Compound  Symmetry  Theory  εs
Ca2SSe  P-6m2  PBE  8.5